[LAK] Al2Au3Mg4Pd (C2): N(E) within ~0.4 eV of EF = 0.310 states/eV per atom
[r2SCAN+D3(BJ)] In6S2Se2Te5 (C2/m), on the lattice of Sb6S2Se2Te5: N(E) within ~0.4 eV of EF = 0.221 states/eV per atom
[DFT (PBEsol)] AuCo2Hf (P4/mmm): N(E) within ~0.4 eV of EF = 0.694 states/eV per atom, spin polarization near the Fermi level = -57.51 %, maximum atom-resolved spin moment = 0.534 Bohr magnetons
[r2SCAN meta-GGA] GeIn4STe6 (P-3m1), on the lattice of GeAs4STe6: N(E) within ~0.4 eV of EF = 0.293 states/eV per atom
[r2SCAN meta-GGA] Ga4LaMg2Ni4Y (C2/m): N(E) within ~0.4 eV of EF = 0.561 states/eV per atom, Γ-point frequency of the computational cell's topmost phonon branch = 318.6 cm⁻¹, MgLaNi2Ga2–MgYNi2Ga2 mixing energy (P-3m1 endmembers as reference) = 5.815 meV per atom
[HSE06 hybrid DFT] C6NbSi4Ti (Pmm2): N(E) within ~0.4 eV of EF = 0.146 states/eV per atom
[HSE06+D3(BJ)] NbS2Se6Sn3 (P3m1), on the lattice of NbMo3S2Se6: N(E) within ~0.4 eV of EF = 0.387 states/eV per atom
[DFT (PBEsol)] GeLa3Se2 (C2/m): N(E) within ~0.4 eV of EF = 0.386 states/eV per atom
[DFT (PBEsol)] Si4TiZr3 (Cm) (remark: doubtful: it relaxed to a cell whose proportions differ from the given one's by over 8%): N(E) within ~0.4 eV of EF = 0.378 states/eV per atom, shear modulus (VRH average) = 96.60 GPa, Young's modulus (Voigt–Reuss–Hill average) = 238.9 GPa, Γ-point frequency of the computational cell's topmost phonon branch = 436.1 cm⁻¹, ZrSi–TiSi mixing energy (Cmcm endmembers as reference) = 29.74 meV per atom, Voigt-Reuss-Hill Poisson ratio ν_VRH = 0.237
[DFT-LDA] CrB-type strontium monosilicide: N(E) within ~0.4 eV of EF = 0.425 states/eV per atom
[AM05] Mn3FeB4 (Pm): N(E) within ~0.4 eV of EF = 0.547 states/eV per atom, spin polarization near the Fermi level = -13.25 %, maximum atom-resolved spin moment = 1.967 Bohr magnetons
[r2SCAN meta-GGA] AlPt4 (I4/m): N(E) within ~0.4 eV of EF = 0.861 states/eV per atom, Γ-point frequency of the computational cell's topmost phonon branch = 230.0 cm⁻¹
[r2SCAN+SOC] GaIn3Mg2Pd6 (Cmmm): N(E) within ~0.4 eV of EF = 0.365 states/eV per atom
[HSE03] BaSr2Au3O6 (C2/m) (remark: doubtful: the run may have ended in a false, metastable or unconverged electronic or spin state): N(E) within ~0.4 eV of EF = 0.855 states/eV per atom, BaAuO2–SrAuO2 mixing energy (R-3m endmembers as reference) = -3.741 meV per atom
[r2SCAN meta-GGA] Hf3ZrNi2Ga6 (R3m): N(E) within ~0.4 eV of EF = 0.680 states/eV per atom, Γ-point frequency of the computational cell's topmost phonon branch = 300.6 cm⁻¹, Hf2NiGa3–Zr2NiGa3 mixing energy (R-3m endmembers as reference) = 0.668 meV per atom
[HSE06 hybrid DFT] La2Rh (Pnnm): N(E) within ~0.4 eV of EF = 0.780 states/eV per atom, shear modulus (VRH average) = 15.92 GPa, Young's modulus (Voigt–Reuss–Hill average) = 41.83 GPa, Γ-point frequency of the computational cell's topmost phonon branch = 151.1 cm⁻¹, Voigt-Reuss-Hill Poisson ratio ν_VRH = 0.314, longitudinal sound velocity vl (polycrystalline) = 3.038 km/s
[r2SCAN meta-GGA] CuO (copper monoxide) (I41/a): N(E) within ~0.4 eV of EF = 0.444 states/eV per atom
[r2SCAN+rVV10] Ag2AuCuGa8 (I4/mmm): N(E) within ~0.4 eV of EF = 0.286 states/eV per atom
[vdW-DF3-opt2] Al2In4MgSr4Zn (P1): N(E) within ~0.4 eV of EF = 0.433 states/eV per atom
[r2SCAN+rVV10] P6SiSn5 (Cm): N(E) within ~0.4 eV of EF = 0.065 states/eV per atom, SiP–SnP mixing energy (R3m endmembers as reference) = 19.25 meV per atom
[r2SCAN meta-GGA] AlCa3CdMg (I4/mmm): N(E) within ~0.4 eV of EF = 0.589 states/eV per atom, Γ-point frequency of the computational cell's topmost phonon branch = 220.8 cm⁻¹, Ca3Mg2Al–Ca3Cd2Al mixing energy (P4/mmm endmembers as reference) = 4.117 meV per atom
[HSE06 hybrid DFT] Au5W (P2/m) (remark: doubtful: the cells may be in different spin or electronic states, so their differences needn't come from the stated change): N(E) within ~0.4 eV of EF = 0.519 states/eV per atom
[r2SCAN meta-GGA] Y4Ti4Sn3Ge (I4mm): N(E) within ~0.4 eV of EF = 0.592 states/eV per atom, spin polarization near the Fermi level = -7.65 %, maximum atom-resolved spin moment = 0.874 Bohr magnetons
[rev-vdW-DF2] Al3C3Ta5Zr (Cm): N(E) within ~0.4 eV of EF = 0.300 states/eV per atom